First-principles data

DFT-PBEsol predicts that tetragonal SrTa4C4 in I4/m has a bulk modulus B of 200 GPa. DFT-PBEsol gives rhombohedral TiTaW2C4 in R-3m a bulk modulus B of 350 GPa. DFT-r2SCAN gives Ru2ZrSn in Fm-3m a bulk modulus B of 209 GPa. r²SCAN+rVV10 predicts that orthorhombic La2PbBi in Cmcm has a bulk modulus B of 54 GPa. r²SCAN+rVV10 predicts that cubic Ag3TaTe4 in P-43m has a bulk modulus B of 22 GPa. DFT-r2SCAN predicts that PtTe in P63/mmc has a bulk modulus B of 129 GPa. DFT-r2SCAN predicts that Ti4WC4 in I4/m has a bulk modulus B of 237 GPa. DFT-r2SCAN predicts that Nb3W2Si3C in P63/mcm has a bulk modulus B of 244 GPa.